Simulation summary

Task: estimate the HSE06 result for In4BAs3Sb2 (space group Cm).
Answer: computed band gap 0.00 eV

Task: estimate the HSE06 result for AgTlI4 (space group I-4) (at 3 GPa).
Answer: computed band gap 1.36 eV